DFT results

compound	space group	functional	reflectivity for light of wavelength 450 nm [%]	reflectivity for light of wavelength 550 nm [%]	reflectivity for light of wavelength 633 nm [%]	reflectivity for light of wavelength 650 nm [%]
ZrFeAs	I4/mmm	DFT (r2SCAN)	46	52	53	53
Sr4Pd2In3	C2/m	DFT (r2SCAN)	47	62	67	67
ScPd₄Sb	C2/m	DFT (r2SCAN)	47	46	48	48
Au₄InP₁₀	R3m	DFT (r2SCAN)	43	41	38	38
Zn₃In	Cmcm	DFT (r2SCAN)	87	86	83	82
LaSc₂In₂	P4/mbm	DFT (r2SCAN)	50	50	55	55
La2Sn	Pnma	DFT (r2SCAN)	49	52	55	55
Ba2Pt6GaGe	R-3m	DFT (r2SCAN)	54	48	50	51
InSn₂Te₃	Immm	r2SCAN+rVV10	63	70	67	66
ScZrZn4	Immm	DFT (r2SCAN)	42	47	53	54
CaY₆Te₈	Fm3̄m	r2SCAN+rVV10	29	16	10	10
Y₅Ru₃Ga₂	I2₁3	DFT (r2SCAN)	53	52	51	51